rev-vdW-DF2 predicts that the NH3 adsorption complex on clean Al(111) (not dissociated, surface concentration 0.91E14 cm-2) (remark: the same calculation in r2SCAN+rVV10 missed its lab check) has an adsorption energy E_ads (negative = exothermic) of -0.72 eV. RPA+rSE@PBEsol//r2SCAN+rVV10 gives HfCl4 on am-SiO2 with a surface Si-CH3 concentration of 4.1×10¹⁴ cm⁻² (not dissociated, surface concentration 0.69E14 cm-2) (remark: not checked against measurements; one small patch, and a learned potential made the glass; at best metastable, as a reacted form is lower in r2SCAN+rVV10) an adsorption energy E_ads (negative = exothermic) of -0.97 eV.